crystal & system & functional & remark & result \\
\hline
clean Ru(0001) surface & reaction [C6H17N2Si]* + Ti(NMe2)4 → NMe2* + [C6H17N2Si]Ti(NMe2)3* (Ti(NMe2)4 = tetrakis(dimethylamido)titanium) at a full inhibitor layer of bis(dimethylamino)dimethylsilane (bound by SiMe2(NMe2)2 → SiC6H17N2* + ½ H2; 1.9 per nm²), 1.57 nm² periodic slab model & optB88-vdW//r2SCAN+rVV10 & not checked against measurements; from a constrained structure, not a true saddle & TS energy relative to separated reactants 2.37 eV; activation barrier from the adsorbed state 3.21 eV \\
OH-terminated amorphous SiO$_2$ (4.1 OH nm⁻²) & reaction O-[C3H9Si]* + Ru(EtCp)2 → O-Ru(EtCp)* + [C3H9Si]EtCp (Ru(EtCp)2 = bis(ethylcyclopentadienyl)ruthenium) at a full inhibitor layer of (diethylamino)trimethylsilane (bound by SiMe3(NEt2) + H* → SiC3H9* + C4H11N; 2.8 per nm²), 1.45 nm² periodic slab model & rev-vdW-DF2//r2SCAN+rVV10 & not checked against measurements; a structure isn't fully relaxed; from a constrained structure, not a true saddle; one patch of a glass that a learned potential made; the slab has a lower form & TS energy relative to separated reactants 2.26 eV; activation barrier from the adsorbed state 2.79 eV \\
clean W(110) surface & reaction C4H9* + H2O → C4H10 + OH* at a full inhibitor layer of butanethiol (bound by BuSH → C4H9* + S* + ½ H2; 2.7 per nm²), 1.48 nm² periodic slab model & RPBE//r2SCAN+rVV10 & r2SCAN+rVV10 missed its lab check on layers' densities and losses & TS energy relative to separated reactants 0.83 eV; final-state energy with products adsorbed, relative to reactants at infinite separation -0.85 eV; ΔE$_{rxn}$ (separated reactants → separated products) -1.36 eV; net reaction energy with reactants and products at infinite separation and the surface annealed -1.50 eV; desorption energy of the gaseous by-product -0.51 eV \\
amorphous Al2O3 with 7.2 OH per nm² & reaction O-H* + Mo(NMe2)4 → O-Mo(NMe2)3* + HNMe2 (Mo(NMe2)4 = tetrakis(dimethylamido)molybdenum) at a full inhibitor layer of (dimethylamino)trimethylsilane (bound by SiMe3(NMe2) + H* → SiC3H9* + C2H7N; 2.7 per nm²), 1.11 nm² cell & rev-vdW-DF2//r2SCAN+rVV10 & not checked against measurements; one patch of a glass that a learned potential made; the slab has a lower form & TS energy relative to separated reactants 2.14 eV; activation barrier from the adsorbed state 2.74 eV; ΔE$_{TS}$ = E$_{TS}$(with inhibitor) − E$_{TS}$(without inhibitor), best site on each surface 3.03 eV; final-state energy with products adsorbed, relative to reactants at infinite separation 1.65 eV; ΔE$_{rxn}$ (separated reactants → separated products) 1.88 eV \\